Simulation summary

DFT-HSE06 predicts that tetragonal InMg₃Sr₈Ba₄ (space group I4mm) (remark: doubtful: it includes the strain energy of another functional's geometry) has a ΔH_mix relative to BaSr₂Mg (P4mm) and BaSr₂In (P4mm) of -5.519 meV per atom.